Simulation summary

We ran TPSS on Al at the Ge position (next to 4 Ni, 4 Pt and 1 Rh) in RhPtNi₂Ge₂ (P4mm) (25% Al) and found that its density of states within about 0.4 eV of the Fermi level is 0.587 states/eV per atom.
When the (001) surface plane of Ga₂Al (P4/mmm) (18.4 Å film) is calculated with GAM (remark: doubtful), the work function is 4.07 eV.
We ran HSE06 on the (010) surface plane of Nb₂CoSi₂ (C2/m) (5.5 Å film) and found that its calculated band gap is 0.00 eV.
We ran PBEsol on neutral C at an interstitial site in MgPt₂Ga (P6₃/mmc) (32-atom cell) and found that its density of states within about 0.4 eV of the Fermi level is 0.340 states/eV per atom.
We ran PBEsol on a neutral Sc vacancy defect (11-fold site) in Sc₄RhNi₂ (R-3m) (28-atom cell, from the pure elements) and found that its defect formation energy is 1.76 eV.
We ran HSE06 on a neutral Ir antisite on the Au site in ScIrAu₂ (P4/mmm) (32-atom cell, from the pure elements) (remark: doubtful: it includes the strain energy of another functional's geometry) and found that its defect formation energy is -0.11 eV.
We ran PET-OMat-S (machine-learned potential) on NbW₃S₈ (R-3m) (remark: doubtful: it includes the strain energy of another functional's geometry) and found that its energy of formation is -0.64 eV per atom.
When copper(II) tantalate (CuTa₂O₆) (P-1) is calculated with LDA+U (remark: not the ground state; doubtful), the hole mass (harmonic mean over directions) is 1.119 m_e.
We ran LDA on a neutral vanadium vacancy defect (next to 5 C and 1 N) in Ti₄V₂C₃N₃ (P4mm) (48-atom cell) and found that its density of states within about 0.4 eV of the Fermi level is 0.397 states/eV per atom.
We ran DD-RSH-CAM on a neutral O vacancy defect in calcium molybdenum oxide (CaMoO₄) (I4₁/amd) (48-atom cell) and found that its calculated gap between filled and empty levels is 3.937 eV.
When Ir at the Al position (site 2 of 3) in MoAl₅ (P6₃22) (1 in 40) is calculated with SevenNet-0 (machine-learned potential), the substitution energy is -1.74 eV.
We ran PBEsol on Na4NpO5 (I4/m) and found that its shear modulus (Hill average) is 34.21 GPa, its Young's modulus (Hill average) is 83.66 GPa, its elastic constant C11 is 59.37 GPa, its elastic constant C12 is 27.80 GPa, its elastic constant C13 is 41.14 GPa and its elastic constant C33 is 174.5 GPa.
When the (10-11) surface of Rb2Sb2Al2O7 (P-3m1) (12.7 Å film) is calculated with HSEsol, the electron affinity is 2.37 eV.
We ran PBEsol on the (100) surface plane of SrSnS₂ (P2₁/m) (8.4 Å film) and found that its surface energy is 0.50 J/m².
We ran HSE06+D3(BJ) on a neutral Cl vacancy defect in ZrBr₂Cl (Amm2) (32-atom cell) and found that its calculated widest gap near the Fermi level is 0.229 eV and its calculated gap between filled and empty levels is 0.000 eV.
When a freestanding sheet of Hf₂ZrSnS₈ (Pm) (1 layer) is calculated with vdW-DF-C09 (remark: doubtful: it includes the strain energy of another functional's geometry), the energy of formation is -1.38 eV per atom.
We ran r²SCAN+rVV10 on a neutral N interstitial in In₃Ga₂N₅ (R3m) (30-atom cell) (remark: doubtful: the moment doesn't fit the electron count, so bands are partly filled on this k-mesh) and found that its net spin moment of the cell is 1.125 μB and its largest spin moment on one atom is 0.337 μB.
When the (100) surface plane of La₃GeN (P4/mbm) (10.5 Å film) is calculated with r²SCAN+rVV10+SOC, the work function is 2.24 eV.
We ran PBEsol on a neutral Si vacancy defect in Lu₅Si₃ (P6₃/mcm) (32-atom cell) and found that its density of states within about 0.4 eV of the Fermi level is 0.619 states/eV per atom.
We ran PBEsol on a neutral O interstitial in Hf4NbCN4 (Cm) (30-atom cell) and found that its density of states within about 0.4 eV of the Fermi level is 0.271 states/eV per atom.
We ran SevenNet-l3i5+D3(BJ) (machine-learned potential) on Y₄Hf₃O₁₂ (P-1) and found that its energy of formation is -3.67 eV per atom.
We ran PBEsol on the (100) surface plane of Ba₂Cu₂Cd₂S₅ (C2/m) (6.6 Å film) and found that its ionization potential is 3.46 eV.
When Ga₄Al₂As₃P₃ (C2) is calculated with PBEsol, the hole mass (harmonic mean over directions) is 0.196 m_e, the shear modulus (Hill average) is 45.93 GPa, the Young's modulus (Hill average) is 115.1 GPa, the highest zone-centre vibration of the computed cell is 425.6 cm⁻¹, the energy of mixing from Ga2AlP3 and Ga2AlAs3 in the I-4m2 structure is 4.310 meV/atom and the Poisson's ratio (Hill average) is 0.253.
We ran r²SCAN+rVV10 on MgY₃Zn₄ (R-3m) and found that its density of states within about 0.4 eV of the Fermi level is 0.564 states/eV per atom.